Crystal; Space group; System; Theory; Remark; Result
IrCoZn2; P4/mmm; -; GGA-PBEsol; doubtful: it relaxed to a cell whose proportions differ from the given one's by over 8%; volume 12 Å³ per atom
Ga3PAsSb; P3m1; -1% uniaxial strain along [0001]; GGA-PBEsol; -; volume 24 Å³ per atom
monoclinic strontium zirconium oxide Sr2Zr3O8; C2/m; at 12 GPa; HSE; -; "cell parameter a 11.31 Å; unit-cell parameter b 6.425 Å; length of lattice vector c 5.376 Å; density ρ 5.261 g/cm³; mean nearest-neighbour (NN) spacing 2.092 Å; shortest Zr–neighbor distance in the first coordination shell 2.017 Å"
hexagonal SrCsCO3F; P-6m2; -3% biaxial strain in the (11-20) plane, other dimensions held; HSE06+BSE; -; "ground-state direct-exciton binding energy 1.962 eV; refractive index n at 589 nm with electron-hole interaction 1.714"
tetragonal Ti4MnPd3 intermetallic; P4/mmm; -; r²SCAN; -; formation energy -0.5 eV per atom
rhombohedral Al2Pt3Cu2 intermetallic; R3m; -; GGA-PBEsol; -; formation energy -0.4 eV per atom
tetragonal Ta2WFe intermetallic; P4/mmm; spins alternating (100) planes; BLYP+SOC; doubtful: it includes the strain energy of another functional's geometry; energy relative to the ferromagnetically initialized state 37.38 meV per Fe atom
ScTi4Al5; P4/mmm; on the lattice of ScTi4In5; GGA-PBEsol; -; degree of spin polarisation around EF 7.40 %
monoclinic ordered Sn0.5Ge0.5S0.5Se0.5; P21/m; +2% biaxial strain in the (001) plane; B3LYP; -; calculated bandgap energy 2.1 eV
tetragonal LaZn3Al intermetallic; I4mm; -; r2SCAN+D3(BJ); -; calculated bandgap energy 0.0 eV
orthorhombic ordered Mg0.5Cd0.5Te; Amm2; +1% uniaxial strain along [010]; r²SCAN; -; volume 35 Å³ per atom
rhombohedral ordered CdSe0.5Te0.5; R3m; on the lattice of Hg2SeTe; PET-OMat-S (machine-learned potential); -; "GH 14.62 GPa; polycrystalline Young's modulus (Hill) 38.42 GPa; C11 56.96 GPa; C12 23.97 GPa; C13 21.40 GPa; C33 61.94 GPa"
hexagonal ScCuPb intermetallic; P-62m; -1.6% biaxial strain in the (10-10) plane; GGA-PBEsol; -; "N(E) within ~0.2 eV of EF 0.194 states/eV per atom; strain energy 5.016 meV per atom; ⟨σ∥⟩ (tension positive) -2.498 GPa"
triclinic C12H7NO3; P-1; at 1 GPa; HSE06+D3; -; calculated Eg (direct) 2.948 eV
orthorhombic titanium lead oxide Ti3PbO; Cmcm; on the lattice of Zr3PbO; PBEsol+DMFT; -; "maximum long-time d-shell magnetic moment in the paramagnetic phase 0.420 μB; largest instantaneous d-shell magnetic moment 1.691 μB; mass enhancement factor 1.497"
trigonal iron aluminum germanide Fe9Al2Ge; P-3m1; -; r²SCAN; -; volume 12 Å³ per atom
Ta2N; P-31m; +1.5% biaxial strain in the (0001) plane; PET-OMat-S (machine-learned potential); -; "strain energy 7.294 meV per atom; ⟨σ∥⟩ (tension positive) 5.613 GPa"
tetragonal CdBa2Se2F2; P-4m2; -; GGA-PBEsol; -; "C13 38.69 GPa; C33 61.24 GPa; C44 31.41 GPa; median energy of optical transitions 5.438 eV; Poisson's ratio (Voigt–Reuss–Hill average) 0.287; longitudinal wave velocity of the polycrystalline aggregate 3.817 km s⁻¹"
monoclinic Ca2Si3O8; C2/m; -; SevenNet-l3i5 (machine-learned potential); without LO-TO splitting; maximum zone-center phonon frequency (no LO-TO splitting) 771 cm⁻¹
Ti3Co3GeSi2; P-6; +3% uniaxial strain along [0001], other dimensions held; TPSS; -; N(E) within ~0.2 eV of EF 0.701 states/eV per atom
orthorhombic Fe5CoPt4 intermetallic; Cmmm; on the lattice of Fe5CoNi4; GGA-PBEsol; doubtful; magnetic moment 1.3 μB per atom
rhombohedral lanthanum palladium copper oxide La2PdCuO6; R-3; +2% biaxial strain in the (0001) plane; GGA-PBEsol; -; volume 12 Å³ per atom
trigonal strontium magnesium telluride Sr2MgTe3; P-3m1; -; DFT-LDA; -; reciprocal of the direction-averaged inverse hole effective mass 0.299 m_e
tetragonal LaRuSn intermetallic; P4/nmm; -; HSE; -; lowest ω_opt(Γ) (< 0 if imaginary) 81.13 cm⁻¹